Calculated properties

Formula; Theory; Result
cubic YMg (110) on cubic BN (110); r2SCAN+rVV10; "shortest interatomic distance across the interface 2.14 Å; interfacial dipole shift -0.907 eV"
P63/mmc Ta4AlC3(0001) on P63/mmc YSF(0001); r2SCAN+rVV10; "shortest interatomic distance across the interface 2.05 Å; interfacial dipole shift 0.333 eV"
body-centered cubic Li (100) on trigonal GeO2 (10-11); r2SCAN+rVV10; shortest interatomic distance across the interface 1.87 Å
face-centered cubic Au (110) on hexagonal InN (11-20); r2SCAN+rVV10; "shortest interatomic distance across the interface 2.17 Å; interfacial dipole shift 0.285 eV"
trigonal ZrSe2 (0001) on cubic Si (100), fit 3; r2SCAN+rVV10; "shortest interatomic distance across the interface 2.47 Å; interfacial dipole shift 0.434 eV"
orthorhombic PtSi (101) on hexagonal CaAgAs (10-10); r2SCAN+rVV10; "shortest interatomic distance across the interface 2.49 Å; interfacial dipole shift 1.41 eV"
P2/c YTaO4(010) on Fd-3m Si(111); r2SCAN+rVV10; shortest interatomic distance across the interface 1.71 Å
C49 ZrSi2 (001) on rhombohedral LiNbO3 (11-20); r2SCAN+rVV10; shortest interatomic distance across the interface 1.70 Å
body-centered cubic Mo (110) on cubic BaSnO3 (100); r2SCAN+rVV10; "shortest interatomic distance across the interface 1.94 Å; interfacial dipole shift 0.882 eV"
P6/mmm NbB2(10-11) on Pm-3m CsPbBr3(100); r2SCAN+rVV10; "shortest interatomic distance across the interface 2.80 Å; interfacial dipole shift 0.262 eV"
Pm-3m TbHg(110) on Cc Cu2SiS3(010); r2SCAN+rVV10; "shortest interatomic distance across the interface 2.74 Å; interfacial dipole shift -1.12 eV"
Im-3m Nb(110) on I41/amd ThSiO4(110); r2SCAN+rVV10; "shortest interatomic distance across the interface 2.10 Å; interfacial dipole shift 1.07 eV"